First-principles data

| Crystal | Space group | Theory | Remark | Result | lab value |
|---|---|---|---|---|---|
| Ta2WB6 | R-3m | WC | - | DOS within ~0.4 eV of E<sub>F</sub> 0.370 states/eV per atom | - |
| Zr<sub>2</sub>CuAl | Pmmm, no. 47 | r²SCAN | - | enthalpy of formation -0.27 eV/atom | - |
| HfMnFeP<sub>2</sub> | F222, no. 22 | MACE-MPA-0 (machine-learned potential) | - | maximum zone-centre vibrational frequency of the computational cell 383.4 cm⁻¹ | - |
| Ca2Sn3As | Cm | PBEsol | - | K<sub>0</sub> 42 GPa | - |
| Ti<sub>4</sub>Mo<sub>4</sub>C<sub>3</sub>N | I4mm, no. 107 | LDA | - | DOS within ~0.4 eV of E<sub>F</sub> 0.389 states/eV per atom | - |
| cubic perovskite CsMgCl3 | Pm-3m | r²SCAN | - | a-axis lattice constant 5.078 Å; theoretical density 3.341 g/cm^3; average nearest-neighbor distance ⟨d<sub>NN</sub>⟩ 2.750 Å; shortest Mg–neighbor distance in the first coordination shell 2.539 Å; maximum first-shell bond length around magnesium 2.539 Å | CsMgCl3 (hexagonal, CsNiCl3 type, P63/mmc): density 3.09 g/cm³ (single crystal, X-ray density) |
| TaMoCo<sub>4</sub> | F-43m, no. 216 | LDA | doubtful: it includes the strain energy of another functional's geometry | enthalpy of formation -0.18 eV/atom | - |
| YScP2 | P4/mmm | LDA | - | K<sub>0</sub> 101 GPa | - |
| ZrHfAlC | P-3m1, no. 164 | r2SCAN+D3(BJ)-ATM | - | volume per atom 16.8 Å^3/atom | - |
| ScPtNiCu | Pmmm, no. 47 | r²SCAN | - | electron-phonon coupling constant λ 0.120; electron mean free path at 300 K 27.06 nm | - |
| NbW | Cmmm, no. 65 | r²SCAN | - | volume per atom 16.8 Å^3/atom | - |
| Zr2MgAl | Pmmm | SevenNet-0 (machine-learned potential) | doubtful: it relaxed to a cell whose proportions differ from the given one's by over 8% | K<sub>0</sub> 79 GPa | - |